Simulation summary

crystal, space group, method, atomic volume [A^3/atom]
CdGa4Sb4S, R3m, r2SCAN+rVV10, 28
Ni15ZnSi24, P3m1, DFT (r2SCAN), 13
Tl2Ca3Cl8, R-3m, DFT (r2SCAN), 33
Mn2VAl, Fm-3m, DFT (r2SCAN), 14